{"formula": "La2Rh3PdSi4", "sg": "P-4m2", "xc": "r2SCAN", "permittivity at 633 nm (ε1)": -3.3, "permittivity at 633 nm (ε2)": 13}
{"formula": "InMo6Se8 Chevrel phase", "xc": "r2SCAN", "permittivity at 633 nm (ε1)": 16, "permittivity at 633 nm (ε2)": 10}
{"formula": "Sr2Au3Ga5", "sg": "Ibam", "xc": "r2SCAN", "permittivity at 633 nm (ε1)": -11, "permittivity at 633 nm (ε2)": 19}
{"formula": "Ba6SrMg5", "sg": "Immm", "xc": "r2SCAN", "permittivity at 633 nm (ε1)": -3.8, "permittivity at 633 nm (ε2)": 8.7}
{"formula": "SrMgPd", "sg": "P4/nmm", "xc": "r2SCAN", "permittivity at 633 nm (ε1)": -9.8, "permittivity at 633 nm (ε2)": 8.9}
{"formula": "V5Fe4Co", "sg": "P4/mmm", "xc": "r2SCAN", "permittivity at 633 nm (ε1)": 6.0, "permittivity at 633 nm (ε2)": 20}
{"formula": "Pd7In5", "sg": "C2/m", "xc": "r2SCAN", "permittivity at 633 nm (ε1)": -7.8, "permittivity at 633 nm (ε2)": 9.8}
{"formula": "NbAgIn2", "sg": "P4/mmm", "xc": "r2SCAN", "permittivity at 633 nm (ε1)": 9.3, "permittivity at 633 nm (ε2)": 16}